First-principles data

Crystal; Symmetry; Method; Result
GdNaP₄O₁₂; P2₁/c, No. 14; r2SCAN; magnetisation 0.35 T
Zn₃Cu₂Ca₃; Cmcm, No. 63; r2SCAN; "mean Bader basin volume (Ca) 15.2 Å³; mean Bader basin volume (Cu) 22.7 Å³; mean Bader basin volume (Zn) 25.7 Å³"
AlZn₂Sc₂; P4/mbm, No. 127; r2SCAN; states at the Fermi level 0.62 per eV per atom
GaSF; P3m1; r²SCAN+rVV10; "electron mass (in the ab plane) 0.22 m_e; electron mass (along c) 0.83 m_e"
Ir₅CoCr₂; Amm2, No. 38; r2SCAN; "electrons per atom (filled shells, Cr 3d) 5.0; band centre from the Fermi level (filled shells, Cr 3d) -2.55 eV; electrons per atom (filled shells, Co 3d) 7.6; band centre from the Fermi level (filled shells, Co 3d) -2.91 eV; electrons per atom (filled shells, Ir 5d) 7.9; band centre from the Fermi level (filled shells, Ir 5d) -3.91 eV"
CaAgCsCl₄; P2₁/m, No. 11; r²SCAN with spin–orbit coupling; "valence spin splitting 0.00 meV; valence spin splitting coefficient α 0.00 eV Å; conduction spin splitting 0.00 meV; conduction spin splitting coefficient α 0.00 eV Å"
FrRb4Au5; P4/mmm; r2SCAN; "electron density of states mass 0.56 m_e; effective density of conduction states at 300 K 1.1e+19 per cm³; distance to the next conduction band 0.27 eV; hole mass 0.22 m_e; hole density of states mass 0.21 m_e; effective density of valence states at 300 K 2.4e+18 per cm³"
Ho2Co3Si5; C2/c; r2SCAN; "elastic constant (C11) 288 GPa; elastic constant (C12) 115 GPa; elastic constant (C13) 70.0 GPa; elastic constant (C22) 261 GPa; elastic constant (C23) 94.6 GPa; elastic constant (C33) 259 GPa"
InCoTi; P6̄2m, No. 189; r2SCAN; "quadrupole coupling size (In) 176 MHz; highest NQR line (In) 28.8 MHz"
Re₂Y₃O₁₀; C2/m, No. 12; r2SCAN; formation energy -2.81 eV/atom
MnCmOTe₂; C2/m, No. 12; r2SCAN; states at the Fermi level 0.22 per eV per atom
iron tetrapolyvanadate; P2₁/c, No. 14; r²SCAN+U; "electron density of states mass 10 m_e; effective density of conduction states at 300 K 8.1e+20 per cm³; distance to the next conduction band of its spin 0.00 eV; hole mass 11 m_e; hole density of states mass 9.1 m_e; effective density of valence states at 300 K 6.9e+20 per cm³"